DFT results

formula, symmetry, case, theory, remark, result
FeTi2O5, Cmcm, "(001) surface, 15.0 Å film", HISS, -, electron affinity 2.76 eV
Pd2Zn5, -, "film, in (100) orientation,, roughly 13 Å in thickness, outermost Zn sites occupied by Mg", HSE, -, density of states within about 0.2 eV of the Fermi level 0.294 states/eV per atom
Sc2Rh4Pt2B, I4/mmm, "Cl substituting for B, 1 in 4", r²SCAN, -, lattice constant a 5.724 Å; lattice constant c 8.086 Å; mean distance from the doped site to its 6 nearest neighbours 2.192 Å; change in volume per atom 2.598 %
Ti6HfCN6, No. 160, "O incorporated on the N sublattice (O_N) (site 6 of 6), x_O = 16.7%", PBEsol+U, -, density of states within about 0.4 eV of the Fermi level 0.422 states/eV per atom
Mg2Cd4Se3Te3, No. 8, "Zn incorporated on the Mg sublattice (Zn_Mg) (next to 3 Se and 1 Te), substitution level 1/6", HSE, -, calculated widest gap near the Fermi level 1.389 eV; calculated gap between filled and empty levels 1.389 eV
ZrTaNbN, No. 99, -, r²SCAN, -, lattice constant a 3.319 Å; lattice constant c 11.19 Å; density 10.21 g/cm³; mean distance to the nearest neighbour 2.313 Å; mean distance from Ta to its nearest neighbour 2.466 Å
ZrS, P4/nmm, "Hf substituting for Zr, 1 in 16", OFR2, -, density of states within about 0.4 eV of the Fermi level 0.601 states/eV per atom
ZrSn2S2Se4, No. 12, -, SevenNet-l3i5+D3(BJ) (machine-learned potential), -, energy of formation -0.73 eV/atom
ordered In0.5Ga2.5NAs2, No. 6, "Bi incorporated on the As sublattice (Bi_As) (site 3 of 4), substitution level 1/8", HSE, -, calculated gap between filled and empty levels 0.081 eV
Y2Ir4GaGe3, No. 115, "neutral Ir vacancy (V_Ir) (site 3 of 3), supercell size: 30 atoms, reference: pure elements", HSE, doubtful: it includes the strain energy of another functional's geometry, defect formation energy 1.26 eV
NaLiZnSe2(010), No. 12, 4.0 Å thick film, HSE12+SOC, -, calculated band gap 3.61 eV
LaTaGe(100), No. 129, 8.1 Å thick film, MACE-MPA-0 (machine-learned potential), -, surface energy 1.32 J/m2
Mg2Rh3Ge2, No. 166, -, PET-MAD-S 1.6 (machine-learned potential), without LO-TO splitting, top optical phonon 313 cm-1
kaliochalcite (KH3Cu2S2O10), -, "neutral native S interstitial (S_i), supercell of 36 atoms", r²SCAN, -, net spin moment of the cell 4 μB; largest spin moment on one atom 0.725 μB
UFe8Al4, No. 12, -, rMS-RPBEl, doubtful, density of states within about 0.4 eV of the Fermi level 0.902 states/eV per atom; spin polarisation near the Fermi level -29.47 %; largest spin moment on one atom 2.060 μB
Ag8Cu, No. 164, "neutral Cu vacancy (V_Cu), supercell of 36 atoms", r2SCAN+SOC, -, density of states within about 0.4 eV of the Fermi level 0.264 states/eV per atom
BiAlO3(001), No. 54, 9.8 Å thick film, HSE, -, ionization energy 5.89 eV
Co7Pt, No. 225, "Fe incorporated on the Co sublattice (Fe_Co) (next to 12 Co), substitution level 1/28", PBEsol+DMFT, -, largest lasting moment of a d shell in the paramagnet 2.437 μB; largest instantaneous moment of a d shell 2.721 μB
iron distannide (FeSn2), No. 69, "Si incorporated on the Sn sublattice (Si_Sn) (site 2 of 2), substitution level 1/24", LDA, -, density of states within about 0.4 eV of the Fermi level 0.534 states/eV per atom; net spin moment of the cell 0.000 μB; largest spin moment on one atom 1.915 μB
Zr8N2O, C2/m, "(010) surface, 7.6 Å film", r²SCAN, -, work function 2.97 eV
ordered Hf0.5Ti0.5Mn2, No. 216, "vanadium incorporated on the Ti sublattice, substitution level 1/4", r²SCAN, doubtful, density of states within about 0.4 eV of the Fermi level 0.831 states/eV per atom; spin polarisation near the Fermi level 37.64 %; net spin moment of the cell 19.23 μB; largest spin moment on one atom 2.179 μB
SrAu2Sn2, P-1, -, GGA-PBEsol, -, volume 24.8 Å³/atom
Pt, Fm-3m, "Mo substituting for Pt, 1 in 27", GGA-PBEsol, -, density of states within about 0.4 eV of the Fermi level 1.336 states/eV per atom
AgCu3, P4/nmm, "(100) surface, 8.2 Å film", r²SCAN, -, work function 4.35 eV